Simulation summary

r²SCAN gives ordered ZnSe0.75S0.25 (P-43m) a mean linear thermal expansivity at 1000 K of 8.7 ppm/°C and a mean linear thermal expansivity at 1300 K of 8.7 ppm/°C. HSE06 predicts that valence-band holes in double perovskite Cl6Cs2ErNa has a thermopower at 900 K for a doping level of 1e+18 cm⁻³ of 838 uV/K, a thermopower at 900 K for a doping level of 1e+19 cm⁻³ of 639 uV/K, a thermopower at 900 K for a doping level of 1e+20 cm⁻³ of 441 uV/K and a thermopower at 900 K for a doping level of 1e+21 cm⁻³ of 243 uV/K.